{"formula": "Ge on Si's site with added H near the interface of nitrided SiO2 on the polar faces of 4H-SiC", "case": "Si-face 4H-SiC(0001)/nitrided SiO2 interface 1, 3.2 Å on the 4H-SiC side", "xc": "HISS", "remark": "one site in one model; not checked against measurements", "E_bind of H (isolated-atom reference, positive = stable against loss of the atom), same charge 0 with and without the atom [eV]": -0.17, "E_bind relative to an isolated H atom (Fermi energy at the 4H-SiC VBM, positive for exothermic binding) [eV]": 2.42, "E_bind(H) (isolated-atom reference, exothermic positive, E_F at midgap of 4H-SiC) [eV]": 0.58, "binding energy with respect to free atomic hydrogen for a Fermi level at the 4H-SiC conduction-band edge (positive means favourable) [eV]": 1.24}
{"formula": "amorphous Ga-Zn-O with Ga:Zn = 1:1", "case": "Ga atom (with a share of the trapped electrons; neighbours O at 1.85, 1.86 and 1.94 Å; nearest metal Ga at 2.31 Å; 1.98 Å from the defect) at an O vacancy holding one H (charge -1; as H on metal; the missing O was bonded to 2 Ga and 1 Zn; nearest metals Ga at 1.4 Å, Ga at 2.0 Å, Zn at 2.0 Å, Ga at 3.3 Å and Ga at 3.5 Å)", "xc": "r2SCAN meta-GGA", "remark": "a learned potential made the glass; metals trap two of the electrons; includes a lasting rearrangement of the glass", "excess s-electron population in the atomic sphere over that of the same atom in the absence of the defect": 0.12}
{"formula": "gaseous MoCp(OMe)", "case": "name: (cyclopentadienyl)(methoxo)molybdenum", "xc": "binary-encounter-Bethe (BEB) theory on G0W0 levels//ωB97X-D3(BJ)", "remark": "not checked against measurements", "total electron ionization cross section at 50 eV [Å²]": 23.7, "total electron ionization cross section at 70 eV [Å²]": 24.6, "total electron ionization cross section at 100 eV [Å²]": 23.7, "total electron ionization cross section at 200 eV [Å²]": 18.7, "total electron ionization cross section at 500 eV [Å²]": 10.9, "total electron ionization cross section at 1000 eV [Å²]": 6.62}
{"formula": "interstitial H near the interface of non-crystalline SiO2 on β-Ga2O3(010)", "case": "within amorphous SiO2, 1.6 Å off interface 2, attached to 1 O in charge state q = +1, to 1 Ga in charge state q = -1", "xc": "TASK", "remark": "one site in one model; a metastable level in HSE06; the H stays a proton, with its electrons on the stack's own atoms; its depth differs with its charge; the same calculation in HSE06 missed its lab check", "(0/-1) CTL referenced to the VBM of β-Ga2O3 [eV]": 2.49}
{"formula": "hydroxylated MgO(111), with 13.1 bridging OH per nm²", "case": "Cl atom (no bond to the surface; accepting 3 H bonds from O; one of 2 alike) of reacted SiH2Cl2 (split into SiH2 (on O) and 2 × Cl (with no bond to the surface)), coverage 1.09 per nm²", "xc": "PBEsol ΔSCF on r2SCAN+rVV10 geometries", "remark": "its lab check passed, but had no case like this; other products may be lower", "E_B(Cl 2p3/2) (adsorbate-free surface E_vac = 0, calibrated to one experimental line) [eV]": 200.29}
{"formula": "amorphous Ga-Zn-O with Ga:Zn = 1:5", "case": "O atom (of a hydroxyl; neighbours Zn at 1.98 Å (which has 4 O), Zn at 2.12 Å (4 O), Zn at 2.25 Å (3 O); H at 0.994 Å; 0.99 Å from the defect) at interstitial H (charge -1; as a hydroxyl; nearest metals Zn at 2.5 Å, Zn at 2.5 Å, Zn at 2.8 Å, Zn at 2.9 Å and Ga at 3.0 Å)", "xc": "LAK on r2SCAN geometries", "remark": "such values missed their lab check; a learned potential made the glass; metals trap two of the electrons, and in HSE06 such forms are almost never as stable as charge +1; includes a lasting rearrangement of the glass", "electric quadrupole coupling constant C_Q of the O-17 nucleus [MHz]": -4.38, "electric field gradient asymmetry parameter": 0.44}
{"formula": "HfZrO4", "sg": "Pc", "case": "Sc on Hf's site next to Sc on Hf's site, an ordered alloy, in its lowest form at each charge", "xc": "HSE06 hybrid DFT", "remark": "the pair may not be bound; not checked against measurements", "formation energy relative to the unstrained crystal at -1.5% hydrostatic volume strain, charge -2, Fermi energy at the valence band edge [meV]": 45, "formation energy relative to the unstrained crystal at +1.5% hydrostatic volume strain, charge -2, Fermi energy at the valence band edge [meV]": -44, "formation energy at -2% (001) biaxial strain relative to the unstrained crystal, charge state -2, Fermi level at the valence band maximum [meV]": -7, "formation energy at +2% (001) biaxial strain relative to the unstrained crystal, charge state -2, Fermi level at the valence band maximum [meV]": -40, "ΔE_f (q = -2, E_F = E_VBM) at -1% strain under uniaxial stress along [100] [meV]": -45, "ΔE_f (q = -2, E_F = E_VBM) at +1% strain under uniaxial stress along [100] [meV]": 38}
{"formula": "amorphous InGaZnO4 of low density (5.24 g/cm³)", "case": "O atom (bonded to 1 In, 1 Ga and 2 Zn; 2.95 Å from the defect) at an O vacancy (charge +2; the missing O was bonded to 1 In, 1 Ga and 1 Zn; nearest metals Ga at 2.4 Å, In at 2.5 Å, Zn at 2.6 Å, Ga at 2.8 Å and Zn at 3.3 Å)", "xc": "HSE06 on r2SCAN geometries", "remark": "such values missed their lab check; a learned potential made the glass", "electric quadrupole coupling constant C_Q of the O-17 nucleus [MHz]": 3.27}